Simulation summary

| compound | case | method | remark | result |
|---|---|---|---|---|
| Si-rich a-SiN:H with 13 at.% H (Si52N56H16 model) | reaction Si-N + HCl → Si-Cl + H-N of one molecule with one Si-N bond, for one typical Si–N bond of length 1.75 Å, Si bound to 1 H and 3 N, departing N bound to 3 Si, Si–N–Si angles of 108° and 133° to this bond | r2SCAN+rVV10 | this method missed its lab check on reaction energies; the glass is a bond-switching model | ΔG_rxn (25 °C, each gas at 1 bar) 0.71 eV; ΔG_rxn (400 °C, each gas at 1 bar) 1.29 eV; ΔG_rxn (900 °C, each gas at 1 bar) 2.05 eV |
| monolayer α-In2Se3-type Al2SSe2 whose planes run Se, Al, S, Al, Se from the bottom | polar starting point (bottom metal in tetrahedra, top metal in octahedra), relaxed | DFT (LDA) | not checked against measurements | unit cell length a 3.663 Å; thickness t between the top and bottom planes of atoms 6.01 Å; middle-anion height above the mean metal plane 0.361 Å; OOP 2D polarization (positive when pointing up) -17.44 pC/m; electrostatic potential difference (top vacuum minus bottom vacuum) -1.969 V |
| loss of one O atom from adsorbed HCOOH to the Ir(111) surface, leaving CHOH* and O*, at a CO precoverage of 3.9 per nm² | cell cross-section 1.03 nm^2 | harmonic transition-state theory on r2SCAN+rVV10//rev-vdW-DF2 | the same calculation in rev-vdW-DF2 missed its lab check on clean surfaces' barriers | log10(k_f/s⁻¹) at 200 °C 0.6; log10(k_f/s⁻¹) at 300 °C 2.7; log10(k_f/s⁻¹) at 400 °C 4.1; log10 of the reverse rate constant in s⁻¹ at 300 °C, per site at unit coverages 4.9; log10 of the reactive uptake coefficient at 300 °C, excluding site blocking by the layer -6.4 |
| amorphous In-Ga-Zn oxide (In:Ga:Zn = 2:3:1) | O atom (bonded to 1 In and 2 Ga; 2.71 Å from the defect) at an O vacancy with one H 3.0 Å away (charge -1; as H on metal; the missing O was bonded to 2 Ga and 1 Zn; the metals nearest to the vacant site are Zn at 1.8 Å, In at 2.0 Å, In at 2.5 Å, Ga at 3.3 Å and Ga at 3.5 Å) | LAK on r2SCAN geometries | such values missed their lab check; a learned potential made the glass; metals trap two of the electrons, and in HSE06 such forms are almost never as stable as charge +1; includes a lasting rearrangement of the glass | C_Q(¹⁷O) 4.26 MHz |
| amorphous In-Zn mixed oxide with a molar In-to-Zn ratio of 2:1 | O atom (bonded to 4 In; 3.15 Å from the defect) at an O vacancy holding two H (charge +2; as one H on metal and a hydroxyl; the missing O was bonded to 1 In and 2 Zn; nearest metals Zn at 1.7 Å, In at 2.1 Å, Zn at 2.5 Å, In at 3.4 Å and In at 3.5 Å) | DFT (r2SCAN) | such values missed their lab check; a learned potential made the glass | C_Q(¹⁷O) -2.54 MHz; asymmetry η_Q of the quadrupole coupling tensor 0.68 |
| the aqueous conversion of [Cr(C2H5O7P2)(OH)(H2O)3]⁻ (octahedral, quartet, ligand bound by 2 phosphoryl O, protonated at alcohol O and phosphoryl O) to [Cr(C2H4O7P2)(H2O)4]⁻ (octahedral, quartet, ligand bound by 2 phosphoryl O, protonated at alcohol O) | balanced by liquid water; ligand, in any protonation state: 1-hydroxyethane-1,1-diphosphonate | LC-ωPBE-D3(BJ)/SMD//B3LYP-D4 with no outer waters | not checked against measurements | standard free energy change ΔG° at 25 °C 6.3 kJ mol⁻¹ |
| Si(110), with one H on each top Si atom | etch step (*Si)(*SiH)2Si• + C2F6(g) → (*Si)(*SiH)2SiF + CF3(CF2)(g) (the dangling bond taking F from C2F6), 1.25 nm² cell | transition-state theory on HSE06-D3(BJ)//r2SCAN+rVV10 | this method missed its lab check on barriers; semilocal DFT tends to lower or remove radicals' barriers | log10 of the reaction rate per free site in s⁻¹ from the gas phase at 1 Torr and 25 °C -18.4; log10 of the reaction rate per free site in s⁻¹ from the gas phase at 1 Torr and 250 °C -9.5; log10 of the reaction rate per free site in s⁻¹ from the gas phase at 1 Torr and 600 °C -4.5; log10(k/s⁻¹) for barrier crossing from the adsorbed state at 25 °C -9.3; log10(k/s⁻¹) for barrier crossing from the adsorbed state at 250 °C 0.2 |
| the aqueous cleavage of the In-O bond of In(OH)2(H2O)-OSi(OH)3 (a cluster model of a silicate of In) by H3PO4 | 3 further explicit waters, etchant at 1 mol/L, a path on which the metal first binds the new group | ωB97M-V/SMD//B3LYP-D4 | this method missed its lab check; includes the metal's uptake of water; the metal may hold too few waters; forms with a further bridge, which can be much lower, were left out | ΔE_elec of the product complex vs. separated reactants -162.5 kJ mol⁻¹ |